At the r²SCAN level, a neutral Nb vacancy (next to 4 C and 2 N) in Nb2CN (space group Pmm2) (32-atom cell, from the pure elements) shows a defect formation enthalpy ΔHf of 4.39 eV. According to PBE, neutral Laᵢ in LaAuAl₃ (space group I4mm, No. 107) (25-atom simulation cell, with respect to the elemental phases) has a defect formation enthalpy ΔHf of 4.97 eV. According to PET-OMAD-S (machine-learned potential), neutral V_C in rocksalt tantalum(IV) carbide (32-atom supercell, Ta-rich conditions) has a defect formation enthalpy ΔHf of -0.86 eV. According to r²SCAN, neutral Nᵢ in Y₂Sc₃AlN₆ (space group C2/m, No. 12) (36-atom simulation cell, with respect to the elemental phases) (remark: doubtful: it includes the strain energy of another functional's geometry) has a defect formation enthalpy ΔHf of 1.99 eV. According to SevenNet-l3i5 (machine-learned potential), neutral V_O (site 1 of 9) in Ba₂SrTi₃O₉ (space group Pm, No. 6) (30-atom simulation cell, with respect to the elemental phases) has a defect formation enthalpy ΔHf of 5.19 eV. At the PBE level, neutral V_Sb (next to 3 Ga and 1 In) in In₂GaSb₃ (space group P3m1, No. 156) (24-atom simulation cell, with respect to the elemental phases) (remark: doubtful: it includes the strain energy of another functional's geometry) shows a defect formation enthalpy ΔHf of 1.97 eV. At the PET-OMat-S (machine-learned potential) level, neutral Al_Ag in AgAl₆ (space group C2/m, No. 12) (28-atom supercell, Al-rich conditions) shows a defect formation enthalpy ΔHf of -0.02 eV. At the PBE level, a neutral W vacancy in W2MoSi6 (space group Fmmm) (27-atom cell, from the pure elements) shows a defect formation enthalpy ΔHf of 3.29 eV. According to r2SCAN+rVV10, neutral V_Al (site 1 of 2) in InGa₃Al₂P₆ (space group R3, No. 146) (24-atom simulation cell, with respect to the elemental phases) (remark: doubtful: it includes the strain energy of another functional's geometry) has a defect formation enthalpy ΔHf of 5.40 eV. According to SevenNet-l3i5 (machine-learned potential), neutral Liᵢ in ordered PbS₀.₈Se₀.₂ (space group C2/m, No. 12) (30-atom simulation cell, with respect to the elemental phases) has a defect formation enthalpy ΔHf of -0.81 eV. According to PBEsol, neutral V_Pt (site 1 of 3) in Pt₃PdSi₄ (space group Pm, No. 6) (32-atom simulation cell, with respect to the elemental phases) has a defect formation enthalpy ΔHf of 1.94 eV. According to LDA, neutral V_Al in GaAlO₃ (space group R3̄, No. 148) (40-atom simulation cell, with respect to the elemental phases) (remark: doubtful: it includes the strain energy of another functional's geometry) has a defect formation enthalpy ΔHf of 12.85 eV. According to PET-OMat-S+D3(BJ) (machine-learned potential), a neutral Cu interstitial in trigonal Se (space group P3221) (27-atom cell, from the pure elements) has a defect formation enthalpy ΔHf of 0.92 eV. At the PBEsol level, neutral V_Ge (site 1 of 2) in SnGe₂N₄ (space group P2₁/m, No. 11) (28-atom simulation cell, with respect to the elemental phases) shows a defect formation enthalpy ΔHf of 9.22 eV. According to MACE-MPA-0 (machine-learned potential), neutral V_K in monoclinic KO₃Cl (space group P2₁/m, No. 11) (40-atom simulation cell, with respect to the elemental phases) has a defect formation enthalpy ΔHf of 3.82 eV. According to BLYP, neutral V_Mn in LiMn₂InTe₄ (space group I4̄2m, No. 121) (32-atom simulation cell, with respect to the elemental phases) (remark: doubtful: it includes the strain energy of another functional's geometry) has a defect formation enthalpy ΔHf of 1.50 eV.